{"compound": "cubic diamond (carbon)", "system": "point defect Na(C), charge -1, spin 1, about C2v symmetry, nucleus: C with 4 C at 1.47 to 1.55 Å, 1.47 Å from the atom with the most spin, mean of 6 alike", "method": "HSE", "¹³C hyperfine tensor eigenvalue with the smallest absolute value [MHz]": -11.1, "¹³C hyperfine principal value A_2 (intermediate in magnitude) [MHz]": -12.0, "A(¹³C) principal value (largest in magnitude) [MHz]": -13.3, "core-polarization contribution to the ¹³C isotropic hyperfine coupling constant [MHz]": 1.25}